First-principles data

TaNbO5 (space group I41md) by DFT (r2SCAN) → formation energy -2.98 eV/atom
tetragonal BaC2 (space group I4/mmm) by PBE0 → formation energy 0.00 eV/atom; vs lab value: formation enthalpy -17.7 kcal/mol, or -0.256 eV/atom (298 K)
Mg2ZnBeSe4 (space group I-4) by DFT (r2SCAN) → formation energy -1.15 eV/atom
Sr3Zn2As2Se2 (space group R-3m) by r²SCAN+rVV10 → formation energy -1.50 eV/atom
strontium dicarbide (space group Pa-3) by DFT (r2SCAN) → formation energy -0.10 eV/atom; vs lab value: SrC2 (tetragonal, I4/mmm): formation enthalpy -75 kJ/mol (298.15 K)
Li2CaBr4 (space group C2/m) by DFT (r2SCAN) → formation energy -1.96 eV/atom
ordered Hf5Ta0.5Nb0.5Si10As2 (space group P-1) by DFT (r2SCAN) → formation energy -0.59 eV/atom
Ba3MgSi2O8 (space group C2/c), nonmagnetic calculation by DFT (r2SCAN) → formation energy -3.22 eV/atom
Cs2Nb5O8 (space group P4/mmm) by DFT (r2SCAN) → formation energy -2.31 eV/atom
Ti13Ir8Sn3O3 (space group R-3m) by DFT (r2SCAN) → formation energy -1.18 eV/atom
Ge53Te (space group F-43m) by r²SCANh → formation energy 0.04 eV/atom
Gd7HfV7SiO32 (space group Fmm2) by hybrid DFT (HSE06) → formation energy -3.11 eV/atom